| crystal | symmetry | case | method | result | experiment |
|---|---|---|---|---|---|
| ordered MnTe0.5Se0.5 | #160 | - | DFT-r2SCAN | maximum magnetic moment on an individual atom 4.31 μ_B; spontaneous magnetization 0.00 T; energy of the lowest non-ferromagnetic order relative to the ferromagnetic state -120 meV per magnetic atom | - |
| Li4LuAs2 | #166 | - | r2SCAN+rVV10 | E_form -0.91 eV/atom | - |
| Cs3NbSn5 | #63 | - | DFT-PBE | average volume per atom 42.4 Å3/atom | - |
| KClO4 | F-43m | - | DFT-HSE06 | computed smallest valence-to-conduction band separation at the same k-point 7.06 eV; mass density 2.11 g/cm3; formation energy with respect to competing phases 114 meV atom⁻¹ | density 2.177 g/cm³ (cubic, 613 K, X-ray density, X-ray powder diffraction); KClO4 (Pnma): band gap 6.0 eV (approximate value) |
| Mn3AuN | #221 | (1 1 1) surface | DFT-r2SCAN | vacuum work function 4.60 eV | - |
| LiMnTiBr6 | #149 | - | r2SCAN+U+rVV10 | E_form -1.45 eV/atom | - |
| La2AlO3N | #63 | - | DFT-HSE06 | computed smallest valence-to-conduction band separation at the same k-point 1.99 eV | - |
| Cr(OH)F2·H2O | Cmc21 | - | r2SCAN+U+rVV10 | E_form -1.88 eV/atom | - |
| Mn2GeRuO6 | #146 | - | PBE+U | mass density 5.63 g/cm3; electronic DOS g(E_F) 0.24 per eV per atom | - |
| MnO (manganous oxide) | #119 | start: HSE06 | spin-polarised G0W0@HSE06 | E(lowest unoccupied d) − E_CBM (G₀W₀/HSE06) 2.98 eV | - |
| hexagonal FeInO3 | - | - | r2SCAN+U | maximum magnetic moment on an individual atom 3.84 μ_B; spontaneous magnetization 0.00 T; energy of the lowest non-ferromagnetic order relative to the ferromagnetic state -188.8 meV per magnetic atom | - |
| LiMg5Sn3 | #44 | - | DFT-PBE | mass density 3.43 g/cm3; formation energy with respect to competing phases 23 meV atom⁻¹; cohesive energy E_c 2.27 eV/atom; electronic DOS g(E_F) 0.33 per eV per atom | - |